Calculations on the gas-phase reaction GeMe3(NMe2) → GeHMe3 + MeN=CH2 with CCSD(T)//PBE0-D3(BJ) (remark: not checked against measurements) yield an enthalpy of activation at 298 K (one step) of 339.9 kJ/mol.
Calculations on an O atom (bonded to 2 In, 1 Ga and 1 Zn at 1.85 to 2.38 Å) in amorphous phase of In-Ga-Zn-O with 2:1:1 cation stoichiometry (undefected host, quenched structure no. 1) with DFT (r2SCAN) (remark: such values missed their lab check; a learned potential made the glass) yield a nuclear quadrupole coupling constant C_Q of ¹⁷O of 3.24 MHz and a η (EFG) of 0.59.
With rev-vdW-DF2, we obtain for *CCHCHCO → *CCHCHC + *O over Ni(111) (remark: this method missed its lab check) a barrier height from the adsorbed reactant to the transition state of 1.09 eV.
With DFT (PBEsol), we obtain for rutile TiO2 with 2 Al for Ti and 1 O vacancy in 8 formula units (lowest arrangement found, (101) film strained 50% of the way to the lattice of RuO2, space group P1) (remark: not checked against measurements) a strain energy with respect to the stress-free structure of 1.2 meV per formula unit, an average in-plane stress (tensile positive) of -1.1 GPa, an in-plane film strain due to the basal lattice mismatch (positive if tensile) of -0.90 % and a strain applied to the film plane via the c lattice parameter (tension positive) of 2.48 %.